Computed values

ωB97M-V/SMD//B3LYP-D4 predicts that the second transition state in the aqueous oxidation of the Si-Si bond of Si(OH)F-Si on an edge of a ten-atom cage cut from silicon and capped with H, as on a (100) face (a cluster model of silicon) by ClO⁻ (3 further explicit waters, etchant at 1 mol/L, multistep oxidation; at this point: Si-O forms, Si-Si breaks and O-Cl breaks) has a bond order (Wiberg) of the Si–Si linkage to the departing fragment of 0.73, a central Si atomic charge (IAO) of 1.22 e and an IAO partial charge of the leaving silicon atom of 0.00 e. r2SCAN ΔSCF on r2SCAN+rVV10 geometries gives an N atom (in C6H18N3O3Zr; bonded to 2 C and Zr; one of 3 alike) of the adsorbed product of the step O-Zr(NMe2)3* + O3 → O-Zr(NMe2)2(NMeCH2-OOOH)* (earlier: Zr(NMe2)4 binds at O-H and loses NMe2 as HNMe2) on hydroxylated α-cristobalite SiO<sub>2</sub>(101) (single silanols, 4.9 OH/nm²) (surface concentration Γ = 0.61 nm⁻²) (remark: its lab check passed, but had no case like this; the product may have lower forms) a BE(N 1s) relative to E<sub>vac</sub> of the surface prior to adsorption (single-line experimental calibration) of 403.34 eV. r2SCAN ΔSCF on r2SCAN+rVV10 geometries gives an F atom (bonded to Hf of the surface) of reacted hexafluorobutadiene (split into C4F5 (on Hf and O) and F (on Hf)) on bare monoclinic HfO2(-111) (coverage 0.76 per nm²) (remark: not checked against measurements; other products may be lower) a F 1s core-electron binding-energy shift relative to molecular C<sub>4</sub>F<sub>6</sub> in the gas phase, F bound to C at 1.35 Å of -4.96 eV, an initial-state part of the F 1s shift (relative to F bonded to C in gaseous C4F6, F-C 1.35 Å) of -3.09 eV and a final-state (screening) part of the F 1s shift (relative to F bonded to C in gaseous C4F6, F-C 1.35 Å) of -1.87 eV. HSE06 gives Sc on Hf's site next to Sr on Hf's site in HfZrO4 (Pc) (polar orthorhombic phase, Hf and Zr in alternate (001) planes, charge 0, spin 1/2, about C1 symmetry, nucleus: Zr with 7 O at 2.02 to 2.32 Å, 2.12 Å from the atom with the most spin) (remark: a lower, rearranged state exists; the isotropic part lacks core polarization) an anisotropic component (A∥ − A<sub>iso</sub>)/2 of the ⁹¹Zr hyperfine tensor of 0.89 MHz. DD-r2SCAN predicts that a pair made of N substituting for O and a H interstitial (N<sub>O</sub>–H<sub>i</sub>) in β-Ga<sub>2</sub>O<sub>3</sub> (C2/m) (on O bonded to 3 Ga at 1.87 Å on average, magnetization 1 μB per cell at charge +1 and 0 μB per cell at charge 0, not the lowest-energy form at charge 0) (remark: one charge is never the lowest (negative U); such barriers missed their lab check, and real ones can be far lower) has a classical e⁻ capture barrier (CCD curve crossing, q<sub>initial</sub> = +1) of 0.17 eV and an E<sub>b</sub> (Marcus), electron capture, q = +1 of 0.17 eV. TASK gives a vacancy on the Ga site near the interface of Al<sub>2</sub>O<sub>3</sub> and As-terminated In<sub>0.5</sub>Ga<sub>0.5</sub>As (001) (5.4 Å inside the In<sub>0.5</sub>Ga<sub>0.5</sub>As from interface 1, where its top As-terminated (001) surface meets Al<sub>2</sub>O<sub>3</sub>) (remark: one site in one model; one charge is only metastable; the defect moves or rebonds away from this site; the same calculation in HSE06 missed its lab check) a +3/+2 trap level above the In<sub>0.5</sub>Ga<sub>0.5</sub>As valence band edge of -0.06 eV, a +3/+1 trap level above the In<sub>0.5</sub>Ga<sub>0.5</sub>As valence band edge of -0.28 eV and a +2/+1 trap level above the In<sub>0.5</sub>Ga<sub>0.5</sub>As valence band edge of -0.51 eV. r2SCAN+rVV10 predicts that the reaction Sn-O + H2 → Sn-H + H-O of one molecule with one Sn-O bond in non-crystalline ZnSnO<sub>3</sub> (in the product, for one typical 2.09 Å Sn–O bond, with the attacked Sn bonded to 6 O and the leaving O to 2 Sn and 1 Zn at 98° and 108° to the bond) (remark: a learned potential made the glass; other bonds change too; reducing the cations instead may be far more favourable) has a distance of the departing oxygen atom from the attacked tin atom of 3.00 Å, a Sn–H distance (attacked atom to the molecule's attacking atom) of 1.71 Å, a H–H separation between the attacking and transferring atoms of the molecule of 1.19 Å and a r(leaving O···transferred H) of 0.99 Å. rev-vdW-DF2 predicts that an ordered monolayer of the alcohol C10H5F17O (R-OH → RO* + ½ H2, R = 1H,1H,2H,2H-perfluorodecyl) on clean Cu(100) single-crystal surface (3.16 molecules per square nanometre, with 1 in the computational cell) has a N<sub>gauche</sub> in the tails of 0 per cell, an average number of bonds to the surface of 4 per molecule and an average distance from the adsorbate's O to the surface Cu atoms it is bonded to of 2.18 Å.